DFT results

tetragonal MoMgSr2O6, V_O, Wyck. 8h, x/a = 0.22, y/b = 0.29, z/c = 0 by r2SCAN with HSE06 band edges (remark: further charges may be stable) => number of singly occupied orbitals in the +2 charge state 0.00, number of singly occupied orbitals in the +1 charge state 1